Computed values

Calculations on a Sn-on-Ga substitution complexed with a missing As atom (SnGa–VAs) in zinc-blende GaAs (F-43m) (in its lowest form at each charge) with HSE06 yield a formation energy relative to the unstrained crystal at -1.5% hydrostatic volume strain, charge +2, Fermi energy at the valence band edge of 66 meV, a formation energy relative to the unstrained crystal at +1.5% hydrostatic volume strain, charge +2, Fermi energy at the valence band edge of -79 meV, an E_f(ε) − E_f(0) for charge state q = +2 with EF at the VBM, biaxial strain ε = -2% in the (001) plane, most favorable orientation of 218 meV, an E_f(ε) − E_f(0) for charge state q = +2 with EF at the VBM, biaxial strain ε = +2% in the (001) plane, most favorable orientation of 120 meV, a ΔE_form (-1% strain, uniaxial stress ∥ [110], q = +2, EF at VBM, most stable orientation) of 127 meV and a ΔE_form (+1% strain, uniaxial stress ∥ [110], q = +2, EF at VBM, most stable orientation) of 24 meV.

With HSE06, we obtain for Sb on Sn's site next to a vacancy of Sn in rutile SnO2 (P42/mnm) (in its lowest form at each charge) (remark: not checked against measurements) a formation energy relative to the unstrained crystal at -1.5% hydrostatic volume strain, charge -3, Fermi energy at the valence band edge of 105 meV, a formation energy relative to the unstrained crystal at +1.5% hydrostatic volume strain, charge -3, Fermi energy at the valence band edge of -131 meV, a change in defect formation energy at -2% biaxial strain in the (001) plane for charge state -3, with the Fermi level at the VBM of 215 meV, a change in defect formation energy at +2% biaxial strain in the (001) plane for charge state -3, with the Fermi level at the VBM of -316 meV, a ΔE_form (-1% strain, uniaxial stress ∥ [100], q = -3, EF at VBM, most stable orientation) of 32 meV and a ΔE_form (+1% strain, uniaxial stress ∥ [100], q = -3, EF at VBM, most stable orientation) of -24 meV.